Ru2FeNb3Ti6 (Cmmm), [100] axis strained by -4.5%, remaining dimensions unchanged by HISS => theoretical band gap 0.00 eV
CsNa2P (R-3m) by HSE => theoretical band gap 0.81 eV
CrNb11 (Cmmm) by r²SCAN => theoretical band gap 0.00 eV
C4H20Al4Cl2P2O6 (P-1) by LDA => theoretical band gap 2.05 eV
NiRhTa4 (I422), cell parameters taken from Ta4RhSn by HSE => theoretical band gap 0.00 eV
MoLi3O3H3 (R3) by HSE => theoretical band gap 4.24 eV
B2Al2NP3 (P3m1), uniaxial [11-20] strain of +0.5% by r²SCAN (remark: doubtful: the gap is so narrow that the bands may be crossed or inverted) => theoretical band gap 0.02 eV
C9H5N (P-1), +1.5% equibiaxial strain in (010) by HSE06+D3(BJ) (remark: doubtful: the cell may not be fully relaxed) => theoretical band gap 3.85 eV
ilmenite nickel titanium oxide, under 12 GPa pressure by HLE17 => theoretical band gap 1.84 eV
Ag2Ba3Sb4 (C2/m) by r²SCAN => theoretical band gap 0.00 eV
SnPb3Se3Te (Amm2), -1% equibiaxial strain in (001) by CAM-B3LYP (remark: doubtful: the run may have ended in a false, metastable or unconverged electronic or spin state) => theoretical band gap 0.69 eV
Ag4TiMg (Cmmm), uniaxial [100] strain of -0.75% by vdW-DF-cx => theoretical band gap 0.00 eV
HfBaN2O8 (P-3m1) by HSE => theoretical band gap 5.06 eV
Sn5Ru6P (Immm) by HSEsol => theoretical band gap 0.00 eV
Sc4CAs2 (I4/mmm), cell parameters taken from Sc4CSb2 by r2SCAN+SOC => theoretical band gap 0.00 eV
MnAu8Cu2 (C2/m), +0.75% biaxial strain in the (100) plane by HSEsol => theoretical band gap 0.00 eV